First-principles data

[HSE06 hybrid DFT] NaY₄Cu₃W₈O₃₂ (#5): calculated energy gap including spin-orbit interaction = 2.48 eV, volumetric mass density = 7.06 g/cm3, energy above the convex hull of competing phases = 43 meV/atom
[r2SCAN meta-GGA] ScPtCd (#63): total magnetic moment per atom = 0.00 μB/atom
[r²SCAN+rVV10] As4Se3 (Pnma), (110) surface: specific surface energy = 0.18 J m-2
[the study of adsorption in HSE06+D4 (starting from r²SCAN+rVV10's structures)] CaSb₂Te₄ (#166), (0001) surface plane: E_ads of CO (HSE06+D4) = -0.10 eV
[r²SCAN+rVV10] Pr₂ZnBi₄ (#115): modulus of rigidity = 31 GPa, elastic modulus (E) = 80 GPa
[RPA on RPBE's orbitals, for r²SCAN's lowest face] L21 Ni₂TaGa: E_surf (RPA) = 2.31 J m-2
[derived from HSE06, and from the study of self-trapping (r²SCAN+rVV10, with the carrier's self-interaction removed), with any spin-orbit correction] strontium orthotellurate (#14): calculated self-trapped electron level above the VBM (any SOC correction included in the gap) = 2.92 eV
[band alignment in G0W0 (on r²SCAN's bands)] hexagonal InGaO3 (P63/mmc), (10-10) surface: quasiparticle ionisation energy (IE) from G_0W_0 = 7.84 eV, EA (G0W0, most stable surface) = 4.11 eV
[r2SCAN meta-GGA] HfTi₂N₃ (#71): total magnetic moment per atom = 0.00 μB/atom
[r2SCAN meta-GGA] PuFeSi₂ (#11): bulk modulus B0 = 119 GPa
[r²SCAN+rVV10] NaBC (P63/mmc), (0001) surface (remark: may be polar): specific surface energy = 1.92 J m-2
[G0W0@r²SCAN] ordered Mg₀.₈Zn₀.₂O (#12): offset of the lowest direct bandgap above the fundamental bandgap in one-shot GW before excitonic corrections = 0.54 eV